First-principles data

half-Heusler ErAuSn (F-43m), electrons | HSE06 | Seebeck coefficient at 600 K (doping 1e+18 per cm³) -11 μV/K | Seebeck coefficient at 600 K (doping 1e+19 per cm³) -108 μV/K | Seebeck coefficient at 600 K (doping 1e+20 per cm³) -197 μV/K | Seebeck coefficient at 600 K (doping 1e+21 per cm³) -60 μV/K
AgY₃O₆ (P-1), conduction electrons | r2SCAN with spin–orbit coupling (remark: The undoped crystal's own electrons and holes change the coefficient by 10 μV/K or more up to 10¹⁸ per cm³ at 900 K, and the second set's often at heavier doping and lower temperature too. Those values hang on the gap, and on giving electrons and holes the same relaxation time. r2SCAN usually makes a gap too narrow. HSE06 gives these bands a gap of 2.47 eV) | Seebeck coefficient at 600 K (doping 1e+18 per cm³) -686 μV/K | Seebeck coefficient at 600 K (doping 1e+19 per cm³) -488 μV/K | Seebeck coefficient at 600 K (doping 1e+20 per cm³) -292 μV/K | Seebeck coefficient at 600 K (doping 1e+21 per cm³) -119 μV/K
PdLa₂S₃ (C2/c), valence-band holes | r2SCAN with spin–orbit coupling | Seebeck coefficient at 600 K (doping 1e+18 per cm³) 664 μV/K | Seebeck coefficient at 600 K (doping 1e+19 per cm³) 466 μV/K | Seebeck coefficient at 600 K (doping 1e+20 per cm³) 268 μV/K | Seebeck coefficient at 600 K (doping 1e+21 per cm³) 78 μV/K
monoclinic bismuth titanate, conduction electrons | r2SCAN with spin–orbit coupling | Seebeck coefficient at 600 K (doping 1e+18 per cm³) -602 μV/K | Seebeck coefficient at 600 K (doping 1e+19 per cm³) -404 μV/K | Seebeck coefficient at 600 K (doping 1e+20 per cm³) -215 μV/K | Seebeck coefficient at 600 K (doping 1e+21 per cm³) -80 μV/K
AlAg₂BS₄ (I-4), valence-band holes | r2SCAN with spin–orbit coupling | Seebeck coefficient at 600 K (doping 1e+18 per cm³) 741 μV/K | Seebeck coefficient at 600 K (doping 1e+19 per cm³) 543 μV/K | Seebeck coefficient at 600 K (doping 1e+20 per cm³) 348 μV/K | Seebeck coefficient at 600 K (doping 1e+21 per cm³) 169 μV/K
Ca2YBiO6 (R3), electrons | HSE06 with spin–orbit coupling | Seebeck coefficient at 600 K (doping 1e+18 per cm³) -582 μV/K | Seebeck coefficient at 600 K (doping 1e+19 per cm³) -387 μV/K | Seebeck coefficient at 600 K (doping 1e+20 per cm³) -218 μV/K | Seebeck coefficient at 600 K (doping 1e+21 per cm³) -112 μV/K
sodalite-type WAl₆Sr₄O₁₆ (I-43m), conduction electrons | HSE06 with spin–orbit coupling | Seebeck coefficient at 600 K (doping 1e+18 per cm³) -508 μV/K | Seebeck coefficient at 600 K (doping 1e+19 per cm³) -312 μV/K | Seebeck coefficient at 600 K (doping 1e+20 per cm³) -136 μV/K
NpNa₅O₆ (C2/m), valence-band holes | HSE06 with spin–orbit coupling (remark: The holes are so heavy that they may hop rather than move in bands, which the calculation assumes) | Seebeck coefficient at 600 K (doping 1e+18 per cm³) 853 μV/K | Seebeck coefficient at 600 K (doping 1e+19 per cm³) 654 μV/K | Seebeck coefficient at 600 K (doping 1e+20 per cm³) 456 μV/K | Seebeck coefficient at 600 K (doping 1e+21 per cm³) 255 μV/K
Ga₃CuAs₂Te₂ (P-4m2), conduction electrons | HSE06 with spin–orbit coupling | Seebeck coefficient at 600 K (doping 1e+18 per cm³) -433 μV/K | Seebeck coefficient at 600 K (doping 1e+19 per cm³) -246 μV/K | Seebeck coefficient at 600 K (doping 1e+20 per cm³) -106 μV/K
cristobalite-like boron phosphate, valence-band holes | HSE06 with spin–orbit coupling | Seebeck coefficient at 600 K (doping 1e+18 per cm³) 888 μV/K | Seebeck coefficient at 600 K (doping 1e+19 per cm³) 690 μV/K | Seebeck coefficient at 600 K (doping 1e+20 per cm³) 492 μV/K | Seebeck coefficient at 600 K (doping 1e+21 per cm³) 294 μV/K
RbScS₂O₈ (P-3m1), conduction electrons | r2SCAN with spin–orbit coupling | Seebeck coefficient at 600 K (doping 1e+18 per cm³) -661 μV/K | Seebeck coefficient at 600 K (doping 1e+19 per cm³) -463 μV/K | Seebeck coefficient at 600 K (doping 1e+20 per cm³) -268 μV/K | Seebeck coefficient at 600 K (doping 1e+21 per cm³) -109 μV/K
Ba4ZrO6 (R-3c), electrons | HSE06 with spin–orbit coupling (remark: The electrons are so heavy that they may hop rather than move in bands, which the calculation assumes) | Seebeck coefficient at 600 K (doping 1e+18 per cm³) -791 μV/K | Seebeck coefficient at 600 K (doping 1e+19 per cm³) -593 μV/K | Seebeck coefficient at 600 K (doping 1e+20 per cm³) -394 μV/K | Seebeck coefficient at 600 K (doping 1e+21 per cm³) -191 μV/K
γ-Zn3(PO4)2 (P21/c), electrons | HSE06 with spin–orbit coupling | Seebeck coefficient at 600 K (doping 1e+18 per cm³) -480 μV/K | Seebeck coefficient at 600 K (doping 1e+19 per cm³) -284 μV/K | Seebeck coefficient at 600 K (doping 1e+20 per cm³) -113 μV/K
ilmenite-type calcium stannate, valence-band holes | r2SCAN with spin–orbit coupling | Seebeck coefficient at 600 K (doping 1e+18 per cm³) 879 μV/K | Seebeck coefficient at 600 K (doping 1e+19 per cm³) 681 μV/K | Seebeck coefficient at 600 K (doping 1e+20 per cm³) 482 μV/K | Seebeck coefficient at 600 K (doping 1e+21 per cm³) 284 μV/K
In₂BaO₄ (P2₁/c), conduction electrons | HSE06 | Seebeck coefficient at 600 K (doping 1e+18 per cm³) -423 μV/K | Seebeck coefficient at 600 K (doping 1e+19 per cm³) -231 μV/K | Seebeck coefficient at 600 K (doping 1e+20 per cm³) -80 μV/K
10H-zinc sulfide, valence-band holes | r2SCAN with spin–orbit coupling | Seebeck coefficient at 600 K (doping 1e+18 per cm³) 671 μV/K | Seebeck coefficient at 600 K (doping 1e+19 per cm³) 473 μV/K | Seebeck coefficient at 600 K (doping 1e+20 per cm³) 282 μV/K
Zr₃O₃N₂ (Cm), conduction electrons | r2SCAN with spin–orbit coupling | Seebeck coefficient at 600 K (doping 1e+18 per cm³) -678 μV/K | Seebeck coefficient at 600 K (doping 1e+19 per cm³) -480 μV/K | Seebeck coefficient at 600 K (doping 1e+20 per cm³) -286 μV/K | Seebeck coefficient at 600 K (doping 1e+21 per cm³) -121 μV/K
La2W2O9 (P-1), electrons | HSE06 with spin–orbit coupling | Seebeck coefficient at 600 K (doping 1e+18 per cm³) -715 μV/K | Seebeck coefficient at 600 K (doping 1e+19 per cm³) -516 μV/K | Seebeck coefficient at 600 K (doping 1e+20 per cm³) -318 μV/K | Seebeck coefficient at 600 K (doping 1e+21 per cm³) -113 μV/K
Ag2GaAlO4 (P-3m1), holes | HSE06 with spin–orbit coupling | Seebeck coefficient at 600 K (doping 1e+18 per cm³) 834 μV/K | Seebeck coefficient at 600 K (doping 1e+19 per cm³) 636 μV/K | Seebeck coefficient at 600 K (doping 1e+20 per cm³) 438 μV/K | Seebeck coefficient at 600 K (doping 1e+21 per cm³) 239 μV/K
Sr(OH)Cl·4H₂O (P-1), conduction electrons | HSE06 with spin–orbit coupling | Seebeck coefficient at 600 K (doping 1e+18 per cm³) -497 μV/K | Seebeck coefficient at 600 K (doping 1e+19 per cm³) -301 μV/K | Seebeck coefficient at 600 K (doping 1e+20 per cm³) -126 μV/K
CIPS (CIPS) (Cc), conduction electrons | HSE06 with spin–orbit coupling | Seebeck coefficient at 600 K (doping 1e+18 per cm³) -462 μV/K | Seebeck coefficient at 600 K (doping 1e+19 per cm³) -268 μV/K | Seebeck coefficient at 600 K (doping 1e+20 per cm³) -107 μV/K | Seebeck coefficient at 600 K (doping 1e+21 per cm³) -51 μV/K
Zr(H2PO4)(PO4)·2H2O (P21), holes | HSE06 with spin–orbit coupling (remark: The holes are so heavy that they may hop rather than move in bands, which the calculation assumes) | Seebeck coefficient at 600 K (doping 1e+18 per cm³) 799 μV/K | Seebeck coefficient at 600 K (doping 1e+19 per cm³) 601 μV/K | Seebeck coefficient at 600 K (doping 1e+20 per cm³) 403 μV/K | Seebeck coefficient at 600 K (doping 1e+21 per cm³) 207 μV/K
VAgF₆ (P4₂/mcm), valence-band holes | HSE06 with spin–orbit coupling | Seebeck coefficient at 600 K (doping 1e+18 per cm³) 810 μV/K | Seebeck coefficient at 600 K (doping 1e+19 per cm³) 611 μV/K | Seebeck coefficient at 600 K (doping 1e+20 per cm³) 413 μV/K | Seebeck coefficient at 600 K (doping 1e+21 per cm³) 216 μV/K
langasite-type Ga₂Ba₃Ge₄O₁₄, conduction electrons | r2SCAN with spin–orbit coupling | Seebeck coefficient at 600 K (doping 1e+18 per cm³) -458 μV/K | Seebeck coefficient at 600 K (doping 1e+19 per cm³) -264 μV/K | Seebeck coefficient at 600 K (doping 1e+20 per cm³) -101 μV/K
yttrium nitrate (P2₁/c), valence-band holes | HSE06 with spin–orbit coupling (remark: The holes are so heavy that they may hop rather than move in bands, which the calculation assumes) | Seebeck coefficient at 600 K (doping 1e+18 per cm³) 801 μV/K | Seebeck coefficient at 600 K (doping 1e+19 per cm³) 603 μV/K | Seebeck coefficient at 600 K (doping 1e+20 per cm³) 404 μV/K | Seebeck coefficient at 600 K (doping 1e+21 per cm³) 203 μV/K
SbSeS5 (P1), electrons | r2SCAN with spin–orbit coupling | Seebeck coefficient at 600 K (doping 1e+18 per cm³) -628 μV/K | Seebeck coefficient at 600 K (doping 1e+19 per cm³) -430 μV/K | Seebeck coefficient at 600 K (doping 1e+20 per cm³) -232 μV/K | Seebeck coefficient at 600 K (doping 1e+21 per cm³) -46 μV/K
SnSrSe₂ (Cm), valence-band holes | HSE06 with spin–orbit coupling | Seebeck coefficient at 600 K (doping 1e+18 per cm³) 406 μV/K | Seebeck coefficient at 600 K (doping 1e+19 per cm³) 220 μV/K | Seebeck coefficient at 600 K (doping 1e+20 per cm³) 99 μV/K
cesium aluminum sulfate (P-3m1), valence-band holes | HSE06 with spin–orbit coupling | Seebeck coefficient at 600 K (doping 1e+18 per cm³) 842 μV/K | Seebeck coefficient at 600 K (doping 1e+19 per cm³) 644 μV/K | Seebeck coefficient at 600 K (doping 1e+20 per cm³) 445 μV/K | Seebeck coefficient at 600 K (doping 1e+21 per cm³) 245 μV/K
AuAsO₃ (C2/m), valence-band holes | r2SCAN with spin–orbit coupling (remark: The undoped crystal's own electrons and holes change the coefficient by 10 μV/K or more up to 10²⁰ per cm³ at 300 K, up to 10²⁰ at 600 K and up to 10²¹ at 900 K, and the second set's often at heavier doping and lower temperature too. Those values, of which some even have their sign reversed, hang on the overlap, and on giving electrons and holes the same relaxation time. r2SCAN can close a real gap. HSE06 gives these bands a gap of 0.30 eV) | Seebeck coefficient at 600 K (doping 1e+18 per cm³) -9 μV/K | Seebeck coefficient at 600 K (doping 1e+19 per cm³) -4 μV/K | Seebeck coefficient at 600 K (doping 1e+20 per cm³) 41 μV/K | Seebeck coefficient at 600 K (doping 1e+21 per cm³) 56 μV/K
SrRh₂Se₄O₁₂ (P2/m), valence-band holes | r2SCAN with spin–orbit coupling | Seebeck coefficient at 600 K (doping 1e+18 per cm³) 746 μV/K | Seebeck coefficient at 600 K (doping 1e+19 per cm³) 548 μV/K | Seebeck coefficient at 600 K (doping 1e+20 per cm³) 349 μV/K | Seebeck coefficient at 600 K (doping 1e+21 per cm³) 148 μV/K
Zn₂Ba₂P₂O (C2/m), valence-band holes | HSE06 with spin–orbit coupling | Seebeck coefficient at 600 K (doping 1e+18 per cm³) 680 μV/K | Seebeck coefficient at 600 K (doping 1e+19 per cm³) 483 μV/K | Seebeck coefficient at 600 K (doping 1e+20 per cm³) 294 μV/K | Seebeck coefficient at 600 K (doping 1e+21 per cm³) 119 μV/K
Mg5Pd10Si16 (F-43m), electrons | r2SCAN with spin–orbit coupling (remark: The undoped crystal's own electrons and holes change the coefficient by 10 μV/K or more up to 10²¹ per cm³ at 300 K, up to 10²¹ at 600 K and up to 10²¹ at 900 K, and the second set's often at heavier doping and lower temperature too. Those values hang on the overlap, and on giving electrons and holes the same relaxation time. HSE06 gives these bands no gap) | Seebeck coefficient at 600 K (doping 1e+18 per cm³) -51 μV/K | Seebeck coefficient at 600 K (doping 1e+19 per cm³) -51 μV/K | Seebeck coefficient at 600 K (doping 1e+20 per cm³) -54 μV/K | Seebeck coefficient at 600 K (doping 1e+21 per cm³) -46 μV/K